Calculated properties

At the r2SCAN+rVV10 level, Cs3RhClF5 (P21/m) shows a theoretical density of 4.65 g cm⁻³, a formation energy with respect to competing phases of 4 meV/atom and a cohesive energy Ec of 3.90 eV atom⁻¹.
According to r2SCAN+rVV10, Pb2HgO2Cl2 (C2/m) has a theoretical density of 7.92 g cm⁻³, a formation energy with respect to competing phases of -50 meV/atom and a cohesive energy Ec of 3.39 eV atom⁻¹.